crystal	symmetry	system	method	remark	result
monoclinic HfO2	P21/c	N on O's site next to N on O's site, charge -1, spin 1/2, on the O site with 4 Hf at a mean 2.20 Å and the O site with 4 Hf at a mean 2.20 Å, about Ci symmetry, nucleus: Hf with 6 O at 2.04 to 2.26 Å and 1 N at 2.17 Å, 2.17 Å from the atom with the most spin, mean of 2 alike	DD-PBE0 on HSE06 geometries	this charge is never the stable one	net spin on the atom (in its Voronoi cell) 0.008 electrons
beta-trisilicon tetranitride	P6_3/m, #176	native N interstitial, charge -2, spin 1/2, about C1 symmetry, nucleus: Si with 5 N at 1.75 to 1.89 Å, 1.83 Å from the atom with the most spin	DD-PBE0 on HSE06 geometries	this charge is never the stable one	net spin on the atom (in its Voronoi cell) 0.005 electrons
elemental silicon (Si)	-	defect pair of substitutional Pt and a F interstitial defect, charge 0, spin 1/2, about Cs symmetry, nucleus: Si with 1 F at 1.85 Å, 1 Pt at 2.25 Å and 2 Si at 2.34 Å, 2.25 Å from the atom with the most spin	hybrid DFT (HSE06)	sensitive to the k-mesh	net spin on the atom (in its Voronoi cell) 0.021 electrons; net s spin on the atom (in its PAW sphere) -0.002 electrons; net p spin on the atom (in its PAW sphere) -0.004 electrons; net d spin on the atom (in its PAW sphere) 0.007 electrons
4H-carborundum	P6_3mc, #186	defect pair of P at the Si position and an O interstitial defect, 4H polytype, charge 0, spin 1/2, on the hexagonal site of Si, about Cs symmetry, nucleus: C with 1 P at 1.83 Å and 3 Si at 1.84 to 1.90 Å, 1.83 Å from the atom with the most spin	r2SCAN on HSE06 geometries	this charge is never the stable one	net spin on the atom (in its Voronoi cell) 0.071 electrons
α-quartz SiO2	P3221	C on O's site next to interstitial Cu, charge 0, spin 1/2, about C1 symmetry, nucleus: Cu with 1 C at 1.82 Å and 1 O at 1.94 Å, part of the defect, 1.82 Å from the atom with the most spin	hybrid DFT (HSE06)	-	net spin on the atom (in its Voronoi cell) 0.125 electrons; net s spin on the atom (in its PAW sphere) -0.004 electrons; net p spin on the atom (in its PAW sphere) 0.005 electrons; net d spin on the atom (in its PAW sphere) 0.117 electrons